Calculated properties

r2SCAN+U run on TlNb2MoF6 (R-3m) (remark: the magnetic order is undecided) finished: magnetic moment = 0.02 μB per atom
r2SCAN+rVV10 run on hexagonal Bi2Ge2Te5 (P-3m1) finished: magnetic moment = 0.00 μB per atom
r2SCAN run on HfNiGa (Pnma) finished: magnetic moment = 0.00 μB per atom
r2SCAN+U+rVV10 run on Fe2F5 (C2/c) finished: magnetic moment = 0.00 μB per atom